* amorphous phase of InGaZnO4 (3 K/ps quench), In atom (bonded to 4 O; to 5 O without the defect; 2.42 Å from the defect) at an O vacancy (charge 0; the missing O was bonded to 1 In, 1 Ga and 2 Zn; nearest metals Zn at 1.7 Å, Ga at 1.8 Å, Zn at 2.3 Å, In at 2.4 Å and Zn at 2.9 Å): HSE06 on r2SCAN geometries (remark: such values missed their lab check, which had only other elements; a learned potential made the glass; the sign means little, as η is near 1) C_Q (e²qQ/h) of ¹¹⁵In 224 MHz
* amorphous oxide of In and Ga in the atomic ratio 1:1, In atom (bonded to 5 O; 3.77 Å from the defect) at an O vacancy holding one H (charge +1; as H on metal; the missing O was bonded to 4 In; nearest metals In at 2.2 Å, In at 2.3 Å, In at 2.4 Å, In at 2.5 Å and In at 3.7 Å): HSE06 on r2SCAN geometries (remark: such values missed their lab check, which had only other elements; a learned potential made the glass) C_Q (e²qQ/h) of ¹¹⁵In -172 MHz
* a-InGaZnO (In:Ga:Zn = 10:1:1), In atom (bonded to 6 O at 2.12 to 2.31 Å), quenched structure 2, no defects: r2SCAN with semicore states (remark: such values missed their lab check, which had only other elements; a learned potential made the glass) C_Q (e²qQ/h) of ¹¹⁵In 176 MHz
* amorphous In-Ga-Zn oxide (In:Ga:Zn = 2:1:1), In atom (with a share of the trapped electrons; neighbours O at 2.15, 2.20 and 2.36 Å; nearest metal Ga at 2.71 Å; 1.49 Å from the defect) at an O vacancy (charge 0; the missing O was bonded to 1 In and 2 Ga; nearest metals In at 1.5 Å, Ga at 1.7 Å, Ga at 2.8 Å, Zn at 3.2 Å and Zn at 3.3 Å): r²SCAN (remark: such values missed their lab check, which had only other elements; a learned potential made the glass) C_Q (e²qQ/h) of ¹¹⁵In -405 MHz, quadrupolar asymmetry parameter ηQ 0.39
* a-InGaZnO (In:Ga:Zn = 4:2:3), In atom (bonded to 5 O; 2.52 Å from the defect) at an O vacancy holding one H (charge +1; as H on metal; the missing O was bonded to 2 In and 2 Ga; nearest metals Ga at 1.8 Å, Ga at 2.1 Å, In at 2.5 Å, In at 2.5 Å and Zn at 3.2 Å): LAK on r2SCAN geometries (remark: such values missed their lab check, which had only other elements; a learned potential made the glass) C_Q (e²qQ/h) of ¹¹⁵In -97 MHz
* a-InGaZnO (In:Ga:Zn = 3:1:2), In atom (bonded to 6 O; 2.88 Å from the defect) at interstitial H (charge -1; as a hydroxyl; nearest metals Zn at 2.3 Å, Zn at 2.5 Å, In at 2.6 Å, In at 2.6 Å and In at 2.9 Å): LAK on r2SCAN geometries (remark: such values missed their lab check, which had only other elements; a learned potential made the glass; it may ionize in a larger cell; metals trap two of the electrons, and in HSE06 such forms are almost never as stable as charge +1; the sign means little, as η is near 1) C_Q (e²qQ/h) of ¹¹⁵In -282 MHz
* amorphous In-Zn oxide (In:Zn = 1:1), In atom (with a share of the trapped electrons; neighbours O at 2.13, 2.15 and 2.25 Å; nearest metal Zn at 2.82 Å; 5.15 Å from the defect) at an O vacancy holding one H (charge -1; as H on metal; the missing O was bonded to 2 In and 1 Zn; nearest metals In at 1.9 Å, Zn at 2.1 Å, In at 2.2 Å, In at 3.2 Å and Zn at 3.6 Å): r²SCAN (remark: such values missed their lab check, which had only other elements; a learned potential made the glass; the structure isn't a minimum in HSE06; it may ionize in a larger cell; metals trap two of the electrons, and in HSE06 such forms are almost never as stable as charge +1) C_Q (e²qQ/h) of ¹¹⁵In 344 MHz, quadrupolar asymmetry parameter ηQ 0.81